At the HSE06 level, Si on Ga's site with added H near the interface of Si3N4 on the polar faces of GaN (3.3 Å into the GaN from interface 1, the Ga face, (0001), of GaN against Si3N4) (remark: one site in one model; not checked against measurements) shows a hydrogen binding energy (> 0 if bound) relative to the interstitial 4.9 Å within GaN, EF at the CBM of GaN of 0.75 eV.